Calculated properties

PBEsol ΔSCF on r2SCAN+rVV10 geometries run on clean β-Ga2O3(010) surface, surface Ga atom (bonded to 4 O; 1.5 Å below the surface's top heavy atom; one of 4 alike) (remark: its lab check passed, but had no case like this; the surface is metastable, as it has a lower form; its calibration, in a metal, may not carry over) finished: vacuum-referenced Ga 2p3/2 core-level binding energy calibrated against one experimental peak = 1122.76 eV